Computed values

crystal; symmetry; system; theory; remark; result
AsBr6MgRb; P312; -; DFT-PBEsol; doubtful; orientationally averaged effective hole mass (harmonic average) 5.573 mₑ
HfSe; P63/mmc; on the lattice of TiSe; AM05+SOC; -; average DOS within approximately ±0.2 eV of the Fermi level 0.300 states/eV per atom
HfZr2O; Cmmm; on the lattice of HfTi2O; DFT-PBEsol; -; intrinsic resistivity at 300 K 12 μΩ-cm
Ag2Ca3Cu; P4/mmm; -; DFT-PBEsol; -; "(ρλ)_ab 9.579 10⁻¹⁶ Ω m²; ρλ product along [001] 9.672 10⁻¹⁶ Ω m²; isotropic Poisson ratio (VRH) 0.311; polycrystalline P-wave velocity 3.749 km/s; transverse elastic wave velocity in the polycrystal 1.962 km/s; elastic-constant Debye temperature T_D 229.3 K"
KLi2O3PS; Cm; -; DFT (r2SCAN); -; mean atomic volume 14 Å^3/atom
FeGeK2Te4; I-42m; -; r2SCAN+rVV10; -; mean atomic volume 32 Å^3/atom
A15 Cr3Si; -; -; PBEsol+DMFT; -; "largest screened d-shell local moment in the paramagnetic phase 0.158 Bohr magnetons; highest instantaneous on-site magnetic moment of the d electrons 1.919 Bohr magnetons; QP mass enhancement 1.242"
ordered Sr0.5Ca0.5S3; P-4; -; DFT (r2SCAN); -; formation energy from the elements -1.2 eV per atom
C2GaGeW4; P-6m2; -; hybrid DFT (HSE06); -; average DOS within approximately ±0.2 eV of the Fermi level 0.371 states/eV per atom
AlCCo2Fe; P4/mmm; -2% biaxial strain in the (100) plane; DFT (r2SCAN); without LO-TO splitting; ω_max(Γ) 779 1/cm
As3In4N; P3m1; -; AM05; -; average DOS within approximately ±0.2 eV of the Fermi level 0.097 states/eV per atom
BaP4Pd2; I4/mmm; -; DFT (LDA); -; average DOS within approximately ±0.2 eV of the Fermi level 0.288 states/eV per atom
ILi; P-3m1; +1% uniaxial strain along [1-100]; vdW-DF2; -; frequency of the lowest Γ-point optical mode (negative values denote imaginary frequencies) 45.47 1/cm
MgZnTh2N4; Pmm2; -; PET-OMat-S+D3(BJ) (machine-learned potential); -; "isotropic shear modulus μ (Hill approximation) 49.96 GPa; Young's modulus E in the Hill approximation 129.8 GPa; Γ-point frequency of the computational cell's topmost phonon branch 577.1 1/cm; enthalpy of mixing ΔH_mix from the Pmmn end members MgThN2 and ZnThN2 -10.73 meV atom⁻¹; isotropic Poisson ratio (VRH) 0.299; polycrystalline P-wave velocity 4.610 km/s"
ordered LaSe0.75S0.25; Pm-3m; -; DFT (LDA); doubtful: the k-mesh, or the interpolation on it, may be too coarse; average DOS within approximately ±0.2 eV of the Fermi level 0.453 states/eV per atom
Cd3HgSe2Te2; P3m1; -; HSE12; -; computed E_g 0.9 eV